Calculations on O-site N (site 1 of 8) in ordered Hf0.25Ti0.75O2 (Cm, no. 8) (1 in 24) with r2SCAN yield a net spin moment of the cell of 1 μB and a largest spin moment on one atom of 0.564 μB.
With r2SCAN, we obtain for Cr5VSi2 (P-4m2, no. 115) a computed band gap of 0.00 eV.
With r2SCAN, we obtain for Br-site S in Bi2YO4Br (P4/mmm, no. 123) (1 in 4) a substitution energy of 2.70 eV.
With SevenNet-l3i5 (machine-learned potential), we obtain for the (0001) surface of Ti3Se4 (P63/m) (8.9 Å film) a surface energy of 0.67 J/m².